Simulation summary

r²SCAN predicts that near-interface C_O plus F in an a-SiO2/a-InGaZnO4 stack (4.0 Å from interface 1 on the amorphous InGaZnO4 side) (remark: one site in one model; one charge is only metastable; the glass itself may hold the carrier; includes a wider rearrangement of the stack; an unsure charge correction; the same calculation in HSE06 missed its lab check) has a +5/+3 trap level above the valence band edge of amorphous InGaZnO4 of 2.15 eV. TASK gives near-interfacial N_i defect in an a-Al2O3/a-InGaZnO4 stack (1.1 Å into the amorphous InGaZnO4 from interface 1, bonded to 1 Ga + 2 O at charge +3, bonded to 1 Al + 1 Ga + 1 O + 1 Zn at charge -1) (remark: one site in one model; a metastable level in HSE06; the same calculation in HSE06 missed its lab check) a +2/+1 trap level above the valence band edge of amorphous InGaZnO4 of 1.09 eV. TASK predicts that near-interfacial O_i defect in an a-HfO2/a-InGaZnO4 stack (0.8 Å into the amorphous InGaZnO4 from interface 2, bonded to 1 Hf + 1 In + 1 O at charge +1, bonded to 1 Ga + 2 Hf at charge -2) (remark: one site in one model; the glass itself may hold the carrier; the same calculation in HSE06 missed its lab check) has a +1/0 trap level above the valence band edge of amorphous InGaZnO4 of 0.79 eV.